First-principles data

1. Sn3Si5Ge8 (Pm), substitutional Al impurity at the Si site (AlSi) (site 3 of 5), 1-in-10 replacement: DFT-r2SCAN substitution energy E_sub -0.11 eV
2. Ta3Nb2Au (P4/mmm), neutral antisite Nb on the Ta sublattice (NbTa) (next to 4 Au, 4 Nb and 6 Ta), cell size N_atoms = 24: DFT-r2SCAN average outward displacement of the defect's nearest neighbors 0.005 Å, maximum displacement of a host atom from its unrelaxed position 0.030 Å
3. ScPtSn, (110)-cut slab, about 9 Å thick, with gold in place of the outermost platinum: DFT-r2SCAN work function 4.28 eV
4. Ti2Ni2Ga (P4/mbm), neutral missing Ni atom (VNi), cell size N_atoms = 30: AM05 N(E) within ~0.4 eV of E_F 0.761 states/eV per atom